When a B-for-Se substitution (B_Se) (site 2 of 2) in epsilon-InSe (1 out of 16) is calculated with MACE-MPA-0+D3(BJ) (machine-learned potential), the ΔE_sub is 4.28 eV.

We ran HSE12 on the (001) surface of Ag2SO3 [P21/c] (14.1 Å film) and found that its valence band maximum below the vacuum level is 6.93 eV.

We ran r2SCAN on a neutral vacancy on the Pd sublattice (V_Pd) (next to 10 Au and 2 Pd) in monoclinic Pd3Au7 [C2/m, monoclinic] (cell size N_atoms = 30) and found that its DOS within ~0.4 eV of EF is 0.342 states/eV per atom.

We ran r2SCAN+SOC on a Be-for-Ga substitution (Be_Ga) in rock-salt GaN (1 out of 27) and found that its ΔE_sub is 0.45 eV.

We ran r2SCAN+rVV10 on tetragonal CoCu2Al2 [I4mm, tetragonal] and found that its net spin moment is 0.15 μ_B/atom.

We ran PBEsol on an Ag-for-Pb substitution (Ag_Pb) (site 2 of 3) in monoclinic Pb3TiO5 [P21, monoclinic] (8.33% Ag doping) and found that its cell spin magnetic moment is 1 μB and its highest spin moment of any atom is 0.386 μB.

When a neutral vacancy on the Ni sublattice (V_Ni) (site 2 of 3) in monoclinic IrPd3Ni4Si8 [Cm, monoclinic] (32-site supercell, all Δμ = 0 relative to the elemental phases) is calculated with r2SCAN+rVV10, the formation energy is 2.15 eV.

We ran OFR2 on an As-for-S substitution (As_S) (site 6 of 8) in monoclinic Hf2ZrTaS8 [Cm, monoclinic] (1 out of 16) and found that its DOS within ~0.4 eV of EF is 0.231 states/eV per atom.

We ran PBEsol on a thin film exposing the (001) face of Y3Cu2Zn4 (~8 Å thick, indexed on the ordered crystal's axes, outermost Y replaced by La) and found that its DOS within ~0.2 eV of EF is 1.033 states/eV per atom.

We ran r2SCAN on the (010) face of monoclinic Sr2Ni2Sn2N [C2/m, monoclinic] (slab thickness = 8.3 Å) and found that its calculated bandgap is 0.00 eV.

When tetragonal MgTiIrPt [I-4m2, tetragonal] is calculated with r2SCAN, the calculated bandgap is 0.00 eV.

When monoclinic Sr3Zn3Cd2InGa6 [C2, monoclinic] is calculated with PET-MAD-S 1.6 (machine-learned potential), the compression modulus is 52 GPa.

We ran vdW-DF-C09 on neutral Se on the Pd site (Se_Pd) (site 2 of 3) in rhombohedral Pd3AgSe6 [R3, rhombohedral] (40-site supercell, all Δμ = 0 relative to the elemental phases) (remark: doubtful: it includes the strain energy of another functional's geometry) and found that its formation energy is 1.62 eV.

We ran r2SCAN+D3(BJ)-ATM on the (11-20) surface of Ti4InSbN2 [P-6m2] (4.7 Å film) (remark: doubtful: it includes the strain energy of another functional's geometry) and found that its surface formation energy is 1.75 J m-2.

When a Ga-for-B substitution (Ga_B) in dolomite-type MnB2SnO6 (1 out of 8) is calculated with r2SCAN, the cell spin magnetic moment is 20 μB and the highest spin moment of any atom is 4.473 μB.

We ran MS1 on the (101) surface of Sr3Ga2O6 [I4/mmm] (7.6 Å film) and found that its calculated bandgap is 1.97 eV.